Calculated properties

Crystal	Symmetry	Case	Method	Remark	Magnetic moment per atom [μB per atom]	experiment
SrCo2As2	I4/mmm	+4.5% shear strain between [001] and [110]	PBEsol	-	0.18	-
double perovskite CrFeLa2O6	R-3, no. 148	-	AM05	not the ground state	0.75	-
HfNbO8Ti2	Pm, no. 6	[100]–[010] shear strain: +3.6%	revTPSS	-	0.06	-
Fe2CoAl	P4/mmm	+1.5% shear strain between [110] and [001]	PBEsol	-	1.36	-
AsBaNi2P	P4mm, no. 99	+1.6% [110] uniaxial strain, lateral dimensions fixed	PBE	-	0.08	-
Sr2ZrRuO6	I4/m	+2.4% uniaxial strain along [001]	optB88-vdW	-	0.20	-
Al8Cr4Y	I4/mmm, no. 139	-	PBE	-	0.00	-
NiSi2Y3	Pnma, no. 62	-	PBE	-	0.00	-
FePtNi6	P4/mmm	-	PBEsol	-	0.84	-
Co2HfO5	Cmcm	-	PBE+U	-	0.00	-
Bi2HfNiO6	R3, no. 146	-	PBEsol	-	0.20	-
La2O6ScTi	P4/mmm, no. 123	-	PBE	-	0.05	-
α-O4Sr2V	I4/mmm, no. 139	-	r2SCAN	-	0.14	-
CoCrF5	Cmcm, no. 63	-	PBE+U	-	0.86	-
Zr3Co3Ge2Si	P-6	-	RPBE	doubtful	0.07	-
gupeiite (triiron silicide)	-	-	SCAN	-	1.56	saturation moment per atom 1.21 μB (D0_3 (AlFe3 type), 6.5 K)